DFT results

Calculations on Cu(Mn) Σ11 (113)/[1-10] symmetric tilt grain boundary, fcc Cu host with Mn at the boundary (replacing Cu at the most open boundary site, coverage of one solute atom per 0.85 nm²) with r2SCAN (remark: this method missed its lab check) yield a segregation energy from a substitutional site in bulk Cu (negative if bound) of -0.13 eV.